First-principles data

* 4H-Ge, -2.4% uniaxial deformation along [11-20]: r2SCAN frequency of the lowest Γ-point optical mode (negative values denote imaginary frequencies) 51.07 cm^-1
* MgS in P4_2/mnm, (110)-plane biaxial strain: +2%, cell clamped out of plane: PBEsol computed band-gap energy 3.07 eV
* ordered Mg0.25Cd0.75S in R3m: r2SCAN volume per atom 24.7 Å^3/atom
* HfPdCoSi2 in I-4m2: LAK density of states within about 0.2 eV of the Fermi energy 0.571 states/eV per atom
* LuRhH6 in R-3m: PBEsol C13 51.95 GPa, C33 142.7 GPa, C44 38.49 GPa, Poisson's ratio from the Hill-averaged bulk and shear moduli 0.263, polycrystalline longitudinal elastic wave velocity v_l 4.480 km/s, transverse wave speed c_T in a polycrystalline solid 2.539 km/s
* Ca3Ga6BiSb2 in C2/m: HSE06 formation energy per atom -0.36 eV atom⁻¹
* BiNO2F6 in Cmmm, at 1.5 GPa: rVV10 frequency of the lowest Γ-point optical mode (negative values denote imaginary frequencies) -45.09 cm^-1
* Cs4H4S2TeSe in Cm: r²SCAN+D3(BJ) (remark: doubtful: it includes the strain energy of another functional's geometry) formation energy per atom -0.86 eV atom⁻¹
* Cu3Ge in Pm-3m: r²SCAN+rVV10 formation energy per atom 0.02 eV atom⁻¹
* NiZrF6 in Fm-3m, +1.5% biaxial strain in the (001) plane: r2SCAN volume per atom 16.4 Å^3/atom
* GaAl3N2As2 in Cmm2: PBEsol volume per atom 15.8 Å^3/atom
* As3GaN4 in P3m1: MACE-MPA-0 (machine-learned potential) formation energy per atom 0.61 eV atom⁻¹
* In8P7As in R3m: r2SCAN formation energy per atom -0.38 eV atom⁻¹
* ZnCuP in P-62m: HSE06 computed band-gap energy 0.00 eV
* FeGaPb in F-43m: r²SCAN-L (remark: not the ground state) volume per atom 20.5 Å^3/atom
* AlWN3 in Ama2: evGW0@PBEsol computed direct band gap 3.196 eV
* BaAuO2 in C2/m: r2SCAN computed direct band gap 1.741 eV
* Mg3ZnGe2O8 in P-3m1: SCAN+rVV10 hole effective mass (harmonic mean over directions) 1.482 m₀
* YCrO3 in R-3c: PBEsol+SOC (remark: not the ground state) total magnetic moment per atom 0.60 Bohr magnetons per atom
* W3Fe5 in P4/mmm, at 4.5 GPa: WC computed band-gap energy 0.00 eV
* Ga2AlPAs2 in I-4m2, at 1 GPa: r2SCAN volume per atom 21.7 Å^3/atom
* SnC in Cm: PBEsol volume per atom 16.2 Å^3/atom
* LaTlS2 in R3m: PBEsol hole effective mass (harmonic mean over directions) 0.426 m₀, Voigt–Reuss–Hill shear modulus 17.42 GPa, E_VRH 45.91 GPa, C11 74.50 GPa, C12 33.30 GPa
* CaZnO2 in P-4m2: PBEsol calculated density 4.396 g/cc, average nearest-neighbour interatomic distance 2.065 Å, lattice parameter a 3.830 Å, c 3.539 Å, average distance from the Ca site to its 4 nearest neighbors 2.248 Å